{"formula": "trigonal Ta6Na2C7", "sg": "P-3m1, trigonal", "xc": "DFT-r2SCAN", "density [g/cm^3]": 10.44, "cohesive energy [eV per atom]": 7.28, "density of states at the Fermi level [per eV per atom]": 0.158}
{"formula": "trigonal Ti6N7", "sg": "P-3m1, trigonal", "xc": "DFT-r2SCAN", "V/N [A^3/atom]": 9.5}
{"formula": "monoclinic Y4K3Te8", "sg": "C2/m, monoclinic", "xc": "r²SCAN+rVV10", "density [g/cm^3]": 4.70, "cohesive energy [eV per atom]": 4.24}
{"formula": "tetragonal Ru8Y3CsGe4Si2As2", "sg": "P4/mmm, tetragonal", "xc": "DFT-r2SCAN", "enthalpy of formation [eV per atom]": -0.72}
{"formula": "monoclinic TcHg6Ag16NaSi8O32", "sg": "C2, monoclinic", "xc": "DFT-HSE06", "calculated band-gap energy [eV]": 1.51}
{"formula": "β-copper(I) iodide", "sg": "P-3m1, trigonal", "xc": "DFT-r2SCAN", "enthalpy of formation [eV per atom]": -0.20, "expt.": "CuI (marshite, F-43m): formation enthalpy = -0.351 eV/atom (298 K)"}
{"formula": "monoclinic PtMg7Ca24O32", "sg": "C2/m, monoclinic", "case": "(001) facet", "xc": "DFT-r2SCAN", "specific surface energy [J m⁻²]": 0.67}
{"formula": "SrCa2SiO5", "sg": "I4/mcm", "xc": "DFT-r2SCAN", "enthalpy of formation [eV per atom]": -3.27}